{"formula": "corundum (Al2O3)", "case": "substitutional Sb on the Al site, spin-1/2 center with charge -1 and roughly C3 symmetry", "xc": "r2SCAN on HSE06 geometries", "total spin population on the Al atoms [electrons]": 0.04, "total spin population on the O atoms [electrons]": 0.43, "total spin population on the Sb atoms [electrons]": 0.54}
{"formula": "wurtzite AlN", "case": "vacant Al site, charge state -2, total spin 1/2, point group approx. Cs", "xc": "PBEsol on HSE06 geometries", "total spin population on the Al atoms [electrons]": 0.02, "total spin population on the N atoms [electrons]": 0.98}
{"formula": "diamond cubic Si", "case": "substitutional Al atom complexed with a substitutional S atom, charge state 0, total spin 1/2, point group approx. Cs", "xc": "DD-PBE0 on HSE06 geometries", "total spin population on the Al atoms [electrons]": 0.02, "total spin population on the S atoms [electrons]": 0.06, "total spin population on the Si atoms [electrons]": 0.93}